1. LaYO3(010) surface (#11), film 5.6 angstroms in thickness: HSE06@PBE computed smallest valence-to-conduction band gap at the same k-point 4.006 eV